Simulation summary

* Ga₂O₃ in the amorphous state, O atom (neighbours Ga at 1.82 Å (which has 4 O), Ga at 1.83 Å (4 O), Ga at 1.85 Å (4 O)), non-defective cell, melt-quench realization 3, spectrum broadened by 1 eV, photon energies calibrated using the experimental ZnO peak: r2SCAN with a full core hole (remark: not checked against measurements; a learned potential made the glass) cross-section at the top of the only O K-edge NEXAFS peak 1.44 Mb
* low-density amorphous structure of InGaZnO₄ at 5.53 grams per cubic centimetre, H atom (of a hydroxyl; nearest O at 0.964 and 2.24 Å; its O has Zn at 1.94 Å (which has 4 O), Ga at 2.02 Å (5 O)) at interstitial H (charge -1; as a hydroxyl; nearest metals Zn at 2.4 Å, Zn at 2.4 Å, Ga at 2.5 Å, In at 2.9 Å and Ga at 2.9 Å): r²SCAN (remark: such values missed their lab check, which had only other elements; a learned potential made the glass; metals trap two of the electrons, and in HSE06 such forms are almost never as stable as charge +1; includes a lasting rearrangement of the glass) C_Q(²H) 0.307 MHz, asymmetry parameter η of the electric field gradient tensor 0.06
* reaction RhH(PF3)4(g) + AlH3(N(CH3)3)(g) → RhAl(s) + N(CH3)3(g) + 4 PF3(g) + 2 H2(g): rev-vdW-DF2 (remark: this method missed its lab check, putting depositions too far uphill) ΔE_rxn (electronic) -0.23 eV, reaction free energy at 200 °C with each gas at 1 bar -3.91 eV, reaction free energy at 300 °C with each gas at 1 bar -4.61 eV, reaction free energy at 400 °C with each gas at 1 bar -5.30 eV
* In₄NiCa [Cmcm, orthorhombic], r²SCAN meta-GGA geometry, axes labelled b, c, a from longest to shortest: LAK + Boltzmann transport with a constant relaxation time (remark: the same calculation in r2SCAN missed its lab check on Hall coefficients for a constant mean free path) normal Hall coefficient at 295 K (low field along a, negative for n-type conduction) -0.125 ×10⁻¹⁰ m³/C, ordinary low-field Hall coefficient RH for B ∥ b at 295 K (negative for electrons) 0.684 ×10⁻¹⁰ m³/C, low-field ordinary Hall coefficient RH at 295 K for B ∥ c 2.42 ×10⁻¹⁰ m³/C, ordinary Hall coefficient R0 in the weak-field limit at 295 K, averaged over directions (negative for electron-like carriers) 0.992 ×10⁻¹⁰ m³/C
* hydroxylated rutile SnO₂(110) with 4.7 on-top OH and 4.7 bridging OH per square nanometre, reaction (O)2Sn(NMe2)2* + H2O → (O)2Sn(NMe2)(OH)* + HNMe2 (co-reactant's ligand exchange; following O-H* + Sn(NMe2)4 → O-Sn(NMe2)3* + HNMe2 and then O-H* + O-Sn(NMe2)3* → (O)2Sn(NMe2)2* + HNMe2; the grafted Sn is bonded to two O of the surface), A = 1.29 nm² per surface cell: HSE06-D3(BJ)//r2SCAN+rVV10 (remark: not checked against measurements; sensitive to the slab's thickness; the starting fragment isn't quite the equation's) precursor-state adsorption energy before reaction (negative = bound) -0.73 eV, E(separated products) − E(separated reactants) -0.11 eV, energy change from the separated reactants to the separated products, at the energetically preferred site found -0.07 eV, reaction energy ΔE, separated reactants → adsorbed products (before desorption) -1.01 eV, desorption energy of the volatile product 0.90 eV
* Cu₂O(100) surface bearing 5.6 bridging OH groups per nm², representing the native oxide of copper, reaction O-H* + HfCl4 → O-HfCl3* + HCl at a full inhibitor layer of bis(dimethylamino)dimethylsilane (bound by SiMe2(NMe2)2 + H* → SiC4H12N* + C2H7N; 1.4 per nm²), A = 1.43 nm² per cell: r2SCAN+rVV10 (remark: not checked against measurements) ETS relative to the separated reactants -0.62 eV, barrier height measured from the adsorbed state 1.16 eV, ΔETS, inhibited minus uninhibited surface, each at its best site 0.30 eV, reaction energy to the adsorbed products, relative to the separated reactants -0.86 eV, E(separated products) − E(separated reactants) -0.67 eV
* non-crystalline HfO₂ with 6.7 F atoms per square nanometre, ligand transfer F* + Ga(NMe2)3 → NMe2* + GaF(NMe2)2, which hands NMe2 to a top Hf atom (originally bonded to 5 F and 1 O), surface area of 1.19 nm² per cell: r2SCAN+rVV10 (remark: this method missed its lab check on barriers; a higher saddle may lie on the way; a lower path may exist; one patch of a glass that a learned potential made; the surface is metastable, as it has a lower form) barrier height measured from the adsorbed state 1.87 eV, transition state energy with respect to the separated reactants -0.64 eV, reverse activation barrier relative to the adsorbed products 0.46 eV
* pristine copper (111) substrate, Cl atom (in ClH2Si; bonded to Si) of reacted SiH3Cl (split into ClH2Si (on Cu) and H (on Cu)), surface coverage 1.14 nm⁻²: r2SCAN+rVV10 (remark: other products may be lower) r(Cl-Si) 2.12 Å, height above the topmost non-hydrogen atom of the adsorbate-free surface 2.8 Å
* H₂ on Cp-precovered Rh(211) (2.2 Cp/nm²), in-plane cell area 1.78 nm²: rev-vdW-DF2 (remark: the layer rearranges into a higher form than its reference, and a lower one may exist; it may split as it lands) shortest H–Rh bond length between adsorbate and surface 1.70 Å, internal H-H bond length of the adsorbate 0.92 Å
* 4H-SiC [P63mc], Si on C's site, 4H polytype, charge 0, on the C site with 4 Si at 1.89 Å, atom: Si with 4 Si at 2.15 Å, part of the defect: HSE06 ΔSCF on r2SCAN geometries (remark: such values missed their lab check; the frozen core may make Si's shifts 10 to 20% too large) Si 2p XPS chemical shift vs. the mean of all silicon sites in the defect-free crystal -3.11 eV
* monoclinic P21/c ZrO₂ with 6.25% cation-site Co doping and 3.12% of O sites vacant for charge compensation, fully relaxed, single Zr₃₀Co₂O₆₂ SQS: r2SCAN+rVV10 direction-averaged clamped-strain static permittivity 19.2, smallest principal component of the clamped static dielectric tensor 16.0, ε2^S (static, ε1^S ≤ ε2^S ≤ ε3^S, principal values) 20.2, ε_max^S (static, largest principal value) 21.2
* cyclo[CH2CH2CH2CH2CH] adsorbed on Ni/Si-terminated NiSi(010) (axes b < a < c): optB88-vdW//rev-vdW-DF2 (remark: the same calculation in rev-vdW-DF2 missed its lab check) E_f (vs. CH₄(g), H₂(g)) 2.86 eV
* In₂O₃ in the amorphous state, O atom (neighbours In at 2.08 Å (which has 5 O), In at 2.20 Å (6 O), In at 2.29 Å (5 O), In at 2.33 Å (6 O)), quench 1, defect-free, rearranged to lower energy, 1 eV broadening, energies calibrated to expt. ZnO peak: r2SCAN with a full core hole (remark: not checked against measurements; a learned potential made the glass) O K-edge XANES peak height (absolute cross section, peak 1 of 3) 1.28 Mb, absolute height of the 2nd of 3 peaks in the oxygen K-edge absorption spectrum 0.72 Mb, O K-edge NEXAFS cross section at the 3rd of 3 maxima 0.34 Mb
* Si₃N₄/Al₀.₂₅Ga₀.₇₅N structure with polar interfaces, Ga atom (bonded to 4 N at 1.93 to 1.96 Å; 0.8 Å into the Al0.25Ga0.75N from the interface at the metal face (0001) of Al0.25Ga0.75N) in a stack: r2SCAN ΔSCF on HSE06 geometries (remark: atoms' shifts narrowly missed their lab check; one small model of the interface) Ga 2p chemical shift from the average binding energy in the bulk-like region of the Al₀.₂₅Ga₀.₇₅N 0.11 eV
* o-Hf₀.₅Zr₀.₅O₂(100) on a-Al₂O₃, model's 4 O atoms bonded to four Al in the amorphous Al2O3 in a stack: PBEsol on HSE06 geometries (remark: atoms' shifts narrowly missed their lab check; one small model of the interface; the alloy is an ordered stand-in; includes this model's interface dipole) mean initial-state O 1s binding-energy shift (relative to the mean line inside the orthorhombic Hf0.5Zr0.5O2) -0.08 eV, lowest initial-state O 1s binding-energy shift (relative to the mean line inside the orthorhombic Hf0.5Zr0.5O2) -0.38 eV, highest initial-state O 1s binding-energy shift (relative to the mean line inside the orthorhombic Hf0.5Zr0.5O2) 0.22 eV
* amorphous SiO₂ surface bearing 4.1 OH groups per nm², reaction Ru(tmm)(CO)3 → Ru(tmm)(CO)2* + CO (Ru(tmm)(CO)3 = tricarbonyl(trimethylenemethane)ruthenium) at a full inhibitor layer of tris(dimethylamino)(methyl)silane (bound by SiMe(NMe2)3 + H* → SiC5H15N2* + C2H7N; 1.4 per nm²), less one molecule per cell,, A = 1.45 nm² per cell: r2SCAN+rVV10 (remark: an unconfirmed saddle; one patch of a glass that a learned potential made; the slab has a lower form) reacting Ru–O bond distance at the saddle point 2.87 Å, reacting Ru–C bond distance at the saddle point 2.97 Å
* fluorine impurity occupying the oxygen site at a head-to-tail 90° domain wall parallel to (101) in the tetragonal phase of PbTiO₃, defect coordinates (0, 0.5, 0.5) referred to the nonpolar parent cell, charge q = +1, wall coverage of one defect per 89 Å²: PBEsol on r2SCAN+rVV10 geometries (remark: not checked against measurements; the periodic cell distorts the wall's potential step; uncorrected for its images' field, which can attract the wall) Eb to the domain wall (positive if attractive) 0.029 eV, absolute energy difference between the two domains 0.031 eV
* monoclinic (P21/c) ZrO2 with Y on 12.5% of the cation sites and compensating vacancies on 3.12% of the O sites, with the dopants filling adjacent cation planes in turn, normal to the polar phase's b axis, stress-free, Zr28Y4O62 cell: HSE06 (remark: not checked against measurements) calculated energy gap (counting any defect levels) 5.1 eV
* reactant complex (RC) of the protolysis MoO₂Br₂(g) + HCOOH(g) → MoO₂(HCOO)Br(g) + HBr(g), total electron spin 0: ωB97X-D3(BJ) entropy change from the isolated reactants at 298 K and 1 bar -165.7 J/(mol K), sum of Hirshfeld atomic charges Σq over the fragment from reactant 1 -0.09 e
* the gas-phase dissociation ZnEt2(SMe2) → ZnEt(SMe2) + C2H5: B2GP-PLYP-D3(BJ)//ωB97X-D3(BJ) (remark: not checked against measurements) bond dissociation energy at 0 K 2.82 eV
* model of the nitrided Si(001)–SiO₂ interface, Si atom (bonded to 1 O at 1.68 Å and 2 Si at 2.40 Å; 2.5 Å from the defect's centre; 1.3 Å into the Si from the interface) at a regular Si-Si bond with added F (charge -1; 1.2 Å into the Si from the interface) in a stack: PBEsol ΔSCF on HSE06 geometries (remark: atoms' shifts narrowly missed their lab check; one small model of the interface; atoms move off their sites; the frozen core made Si's shifts 12% too large in test molecules) defect-induced shift in the Si 2p binding energy of the same atom -0.97 eV, contribution of initial-state effects to the silicon 2p XPS shift compared with the same atom without the defect -0.86 eV, final-state (screening) contribution to the Si 2p binding energy shift relative to the same atom in the defect-free structure -0.11 eV
* α-aluminum(III) oxide, pair made of substitutional C on the O site and an O vacancy, charge +1, spin 1/2, about C1 symmetry, nucleus: Al with 5 O at 1.84 to 2.06 Å and 1 C at 2.08 Å, 2.08 Å from the atom with the most spin: PBEsol on HSE06 geometries (remark: the isotropic part lacks core polarization) isotropic component of the aluminum-27 hyperfine interaction 77.1 MHz, axial part b of the aluminum-27 hyperfine interaction (A∥ = A_iso + 2b) 7.74 MHz
* dissociative electron capture by gaseous GeH₄ to give GeH₃ + H⁻: r2SCAN-D4//ωB97X-D3(BJ) (remark: not checked against measurements) thermochemical onset at 0 K 2.80 eV
* zircon-type hafnium(IV) silicate, pair made of substitutional B on the Si site and substitutional F on the O site, charge 0, Cs symmetry, local vibrational mode: the 3rd highest of 3, in a phonon gap: PBEsol at r2SCAN's lattice (remark: its lab check passed, but had no case like this) harmonic wavenumber ν̃ 692 cm-1